[r2SCAN] Ti6Cu4In5Pb (Amm2): average distance from Pb to its 12 nearest neighbors = 2.999 Å